Simulation summary

Q: What does RPA@r2SCAN give for SiTe (P6₃mc)?
A: The energy relative to the Cmc21 structure is 540.4 meV/atom.

Task: estimate the PBEsol+SOC result for MoP2 (Pa-3) (remark: doubtful: it includes the strain energy of another functional's geometry).
Answer: energy relative to the Cmc21 structure 870.4 meV/atom